| formula | symmetry | case | theory | remark | result |
|---|---|---|---|---|---|
| La5Ga2Sn | I4/mcm | neutral La(Ga), 32-atom cell, chemical potentials of the pure elements | r2SCAN+rVV10 | doubtful: it includes the strain energy of another functional's geometry | formation energy 1.53 eV |
| Hf4AlC2Se(11-20) | P-6m2 | slab thickness = 5.0 Å | DFT-r2SCAN | - | surface energy 2.27 J/m² |
| TiNbMoCo | F-43m | - | MS-B86bl | - | density of states within about 0.4 eV of the Fermi level 0.662 states/eV per atom |
| LaPdMnGe2(100) | I-4m2 | slab thickness = 6.4 Å | DFT-PBEsol | - | magnetic moment 0.71 μB per atom |
| RuRhAl2 | Fm-3m | (110) surface, 6.3 Å film | DFT (LDA) | doubtful: it includes the strain energy of another functional's geometry | surface energy 2.62 J/m² |
| BaIr2Sn2 | Fddd | - | r2SCAN+D3(BJ) | - | density of states within about 0.2 eV of the Fermi level 0.566 states/eV per atom |
| SrHN(110) | I4mm | slab thickness = 13.2 Å | DFT-r2SCAN | - | ionization energy 2.34 eV |
| Y6Rh5Pd | Cmmm | - | DFT-HSE06 | - | density of states within about 0.4 eV of the Fermi level 0.410 states/eV per atom |
| Hf4C2AsSe(11-20) | P-6m2 | slab thickness = 6.8 Å | DFT-r2SCAN | - | work function 3.84 eV |
| BaPbTi2O6 | Amm2 | neutral Pb(Ti), 30-atom host supercell | DFT-HSE06 | - | calculated widest gap near the Fermi level 3.240 eV; calculated gap between filled and empty levels 3.240 eV |
| IrCo | P-6m2 | (11-20) surface, 7.9 Å film | DFT-PBEsol | - | surface energy 3.19 J/m² |
| CsTlCu2Cl4(010) | I222 | slab thickness = 4.0 Å | DFT (LDA) | - | calculated band gap 3.27 eV |